Calculations on the (001) SrLa2SnO6 surface [P21/c, No. 14] (9.0 Å film) with PBEsol yield a calculated Eg^dir of 2.008 eV.

With r²SCAN, we obtain for a neutral ruthenium antisite on the lanthanum site (4-fold site) in La5Ru3Ga2 [I213, No. 199] (40-atom cell) an average nearest-neighbor outward relaxation at the defect site of -0.389 Å and a largest host-atom relaxation distance of 0.765 Å.

With optB86b-vdW, we obtain for Ga3Al2N2P3 [I-4m2, No. 119] a calculated energy of the lowest unoccupied state relative to the highest occupied state of 0.062 eV.

Calculations on Fe6Co [I4/mmm, No. 139] with MACE-MPA-0 (machine-learned potential) yield a frequency of the lowest Γ-point optical mode (negative values denote imaginary frequencies) of 126.5 cm⁻¹.

Calculations on GeGaF5 [C2/c, No. 15] with AM05 (remark: doubtful) yield a hole eff. mass (directional harmonic avg.) of 8.359 m0.

Calculations on Cd substituting for Ag (site 2 of 2) in Ag2La4HgSn [Pmmm] (12.5% Cd) with HSE06 yield a density of electronic states g(E) within roughly 0.4 eV on either side of the Fermi level of 0.744 states/eV per atom.

With TASK, we obtain for Sr5Ge3 [I4/mcm, No. 140] a density of electronic states g(E) within roughly 0.4 eV on either side of the Fermi level of 0.240 states/eV per atom.

With PBEsol, we obtain for P substituting for S (next to 3 Pt) in a sheet of VPt3S2Se6 (1 in 6) an E_vac − EF of 5.01 eV.

Calculations on the (110) LaYCrN4 surface [P21/m, No. 11] (7.6 Å film) with OFR2 yield an IP of 3.77 eV.

Calculations on a neutral vacant silicon site (site 1 of 2) in RuCoNi2Si8 [I4/mmm, No. 139] (24-atom cell) with HSE06 yield a density of electronic states g(E) within roughly 0.4 eV on either side of the Fermi level of 0.251 states/eV per atom.

Calculations on SrP3 [C2/m, No. 12] with LAK yield a strong-absorption onset (α = 10 μm⁻¹) of 2.230 eV, a R(589 nm) of 30.36 %, a RI at 589 nm of 3.408, an absorption index k at 589 nm of 0.380, a RI at 193 nm of 2.184 and an absorption index k at 193 nm of 2.143.

Calculations on Ba2S5O [C2] with r²SCAN (remark: doubtful: it relaxed to a cell whose proportions differ from the given one's by over 8%) yield a hole eff. mass (directional harmonic avg.) of 0.903 m0 and an enthalpy of mixing ΔH_mix from the Aea2 end members BaO3 and BaS3 of 93.49 meV/atom.

With r²SCAN, we obtain for PtPd6Ag [P4/mmm, No. 123] a density of electronic states g(E) within roughly 0.4 eV on either side of the Fermi level of 1.436 states/eV per atom.

With PBEsol, we obtain for HfMn4P2 [P42/mnm, No. 136] a bulk modulus of 263 GPa.

With LDA, we obtain for antimony at the sulfur position (site 3 of 5) in Sn4S5SeTe2 [Pm, No. 6] (1 in 10) a density of electronic states g(E) within roughly 0.4 eV on either side of the Fermi level of 0.287 states/eV per atom.

With PBEsol, we obtain for a neutral interstitial carbon atom in Cu2Zn3 [Fdd2, No. 43] (30-atom cell, Zn-rich) a defect formation enthalpy ΔHf of 3.33 eV.

Calculations on As substituting for Te in Fr2ZnTe2 [C2/c] (1 in 12) with N12 yield a calculated max. energy gap near EF of 1.325 eV and a calculated energy of the lowest unoccupied state relative to the highest occupied state of 0.119 eV.

Calculations on a neutral Ge vacancy in UGeO4 [I41/a] (24-atom cell, from the pure elements) with r²SCAN yield a defect formation enthalpy ΔHf of 1.71 eV.

Calculations on the (101) surface of Ba3Mg2 [P4/mmm] (12.6 Å film) with PBEsol yield an E_vac − EF of 2.72 eV.

Calculations on the (101) Sc3Ir2Ni surface [P4/mmm, No. 123] (6.0 Å film) with vdW-DF-cx yield a γ_surf of 2.51 J/m².

Calculations on a neutral O interstitial in Sr2GdRuO6 [P21/c] (40-atom cell) with HISS (remark: not the ground state) yield a calculated max. energy gap near EF of 3.120 eV, a calculated energy of the lowest unoccupied state relative to the highest occupied state of 3.120 eV, a net spin magnetisation per cell of 40 Bohr magnetons and a maximum local spin moment of 6.909 Bohr magnetons.

With r²SCAN, we obtain for copper at the zinc position in Ni3ZnC [Pm-3m, No. 221] (1 in 8) a ΔE_sub of 0.79 eV.

Calculations on F substituting for N (site 4 of 4) in TaNb6C3N4 [Cm] (1 in 12) with HSE06 (remark: doubtful: it includes the strain energy of another functional's geometry) yield a ΔE_sub of -0.68 eV.

With r²SCAN, we obtain for a neutral gold antisite on the palladium site (site 4 of 5) in Pd14AuBi [P4/mmm, No. 123] (32-atom cell) a density of electronic states g(E) within roughly 0.4 eV on either side of the Fermi level of 1.255 states/eV per atom.